DFT results

With r²SCAN, we obtain for an ordered alloy with Al substituting for 1 of 8 Ga atoms in GaN [P6$_{3}$mc] (wurtzite phase, neutral Ga$_{7}$AlN$_{8}$ cell with P3m1 symmetry, sheared on the (10$\bar{1}$0) plane in the [$\bar{1}$2$\bar{1}$0] direction, all other stresses relaxed to zero) a change in volume when sheared to 21% strain of -1.4 %, a change in volume when sheared to 24.5% strain of -1.9 %, a change in volume when sheared to 28% strain of -2.8 % and a change in volume when sheared to 31.5% strain of -3.8 %.

With r²SCAN, we obtain for SiO2 [P3121] (α-quartz structure, in uniaxial strain normal to (10-10), lateral lattice held) a dilatation at 27% applied strain in tension of 27.0 %, a dilatation at 30% applied strain in tension of 30.0 %, a dilatation at 33% applied strain in tension of 33.0 %, a dilatation at 36% applied strain in tension of 36.0 % and a dilatation at 36.8% applied strain in tension of 36.7 %.

Calculations on AlN [P6$_{3}$mc] (wurtzite-type, compressed along [10$\bar{1}$0] with transverse and shear stresses relaxed to zero) with r²SCAN yield a relative volume change at 0.8% compressive strain of -0.4 %, a relative volume change at 2% compressive strain of -1.0 %, a relative volume change at 4% compressive strain of -2.0 %, a relative volume change at 6% compressive strain of -3.1 %, a relative volume change at 8% compressive strain of -4.0 % and a relative volume change at 10% compressive strain of -4.9 %.

With r²SCAN, we obtain for GaAs [F$\bar{4}$3m] (constant hydrostatic P = 8 GPa, tension ∥ [111], other σ$_{ij}$ relaxed, σ and ε referenced to the state under P alone) a dilatation at 15% applied strain in tension of 9.3 %, a dilatation at 17.5% applied strain in tension of 11.3 %, a dilatation at 20% applied strain in tension of 13.3 %, a dilatation at 21.4% applied strain in tension of 14.5 %, a dilatation at 22.5% applied strain in tension of 15.3 % and a dilatation at 23.8% applied strain in tension of 16.5 %.

With r²SCAN, we obtain for Ta [Im-3m] (in biaxial tension in (100), equal strains in the plane, free along its normal) a volumetric strain under a biaxial strain of 5% of 2.7 %, a volumetric strain under a biaxial strain of 6% of 3.5 %, a volumetric strain under a biaxial strain of 8% of 5.7 %, a volumetric strain under a biaxial strain of 10% of 8.4 %, a volumetric strain under a biaxial strain of 12% of 11.0 % and a volumetric strain under a biaxial strain of 14% of 13.6 %.

With r²SCAN, we obtain for InP [F$\bar{4}$3m] (compression ∥ [100], all other σ$_{ij}$ = 0) a relative volume change at 24% compressive strain of -8.1 %, a relative volume change at 26% compressive strain of -9.1 %, a relative volume change at 28% compressive strain of -10.2 % and a relative volume change at 30% compressive strain of -11.3 %.

With r²SCAN, we obtain for Al [Fm-3m] (in tension along [111], other stresses relaxed) a dilatation at 15% applied strain in tension of 9.3 %.

With r²SCAN, we obtain for Au [Fm$\bar{3}$m] (sheared along [$\bar{1}$$\bar{1}$2] on (111), cell otherwise free to relax) a change in volume when sheared to 1.4% strain of 0.0 %, a change in volume when sheared to 3.5% strain of 0.0 % and a change in volume when sheared to 7% strain of 0.2 %.